Calculated properties

monoclinic ZrO₂ [P2₁/c], Ca dopant on a Zr site next to a Ta dopant on a Zr site, charge -2, spin 1/2, about C1 symmetry, nucleus: Zr with 7 O at 2.07 to 2.27 Å, 3.46 Å from the atom with the most spin
functional: PBEsol on HSE06 geometries
remark: hardly checked against measurements for such a metal; the isotropic part lacks core polarization
axial hyperfine parameter b of ⁹¹Zr (defined by A∥ = a + 2b): -1.10 MHz